DFT results

Calculations on MnMoRhSi (F-43m, no. 216) with r2SCAN (remark: metallic, and in good metals electrons carry most of the heat) yield a bulk/shear modulus ratio of 2.09, a longitudinal wave velocity of 6.33 km s⁻¹, a v_t of 3.42 km s⁻¹, a v_m of 3.81 km s⁻¹, a Θ_D of 478 K and a lower limit of lattice thermal conductivity of 1.3 W m-1 K-1.